PET-OMAD-S (machine-learned potential) gives cubic SrF2 (Fm-3m) (at 3 GPa) (remark: without LO-TO splitting) a highest phonon wavenumber at q = 0 (without LO–TO splitting) of 298 cm^-1. In the lab, SrF2 (fluorite, Fm-3m) at ambient pressure shows a highest zone-centre phonon of 383 cm⁻¹ (300 K). PBEsol predicts that CsCl-type AuY (remark: without LO-TO splitting) has a highest phonon wavenumber at q = 0 (without LO–TO splitting) of 104 cm^-1. r2SCAN predicts that ordered Ga0.5Al0.5N (P4/mmm) (uniaxial strain ε = -3% along [001]) (remark: without LO-TO splitting) has a highest phonon wavenumber at q = 0 (without LO–TO splitting) of 744 cm^-1. PBEsol predicts that NbPt2 (Immm) (remark: without LO-TO splitting) has a highest phonon wavenumber at q = 0 (without LO–TO splitting) of 200 cm^-1. PBEsol gives Ba2NF (R-3m) (remark: without LO-TO splitting) a highest phonon wavenumber at q = 0 (without LO–TO splitting) of 389 cm^-1. PBEsol predicts that D022 titanium trialuminide (under biaxial strain of +0.75% in the (001) plane) (remark: without LO-TO splitting) has a highest phonon wavenumber at q = 0 (without LO–TO splitting) of 340 cm^-1. PBEsol predicts that ordered Hg0.5Zn0.5S (P6_3mc) (remark: without LO-TO splitting) has a highest phonon wavenumber at q = 0 (without LO–TO splitting) of 331 cm^-1. PBEsol gives Al2Cu (Immm) (remark: without LO-TO splitting) a highest phonon wavenumber at q = 0 (without LO–TO splitting) of 347 cm^-1. PET-MAD-S 1.6 (machine-learned potential) gives rocksalt hafnium monocarbide (pressurized to 8 GPa) (remark: without LO-TO splitting) a highest phonon wavenumber at q = 0 (without LO–TO splitting) of 443 cm^-1. PBEsol gives AlB2-type scandium diboride (pressurized to 6 GPa) (remark: without LO-TO splitting) a highest phonon wavenumber at q = 0 (without LO–TO splitting) of 794 cm^-1. PBEsol gives LuScInN3 (I4mm) (remark: without LO-TO splitting) a highest phonon wavenumber at q = 0 (without LO–TO splitting) of 574 cm^-1. MACE-MPA-0 (machine-learned potential) predicts that SrGaSnH (P3m1) (under biaxial strain of -0.8% in the (0001) plane) (remark: without LO-TO splitting) has a highest phonon wavenumber at q = 0 (without LO–TO splitting) of 1126 cm^-1.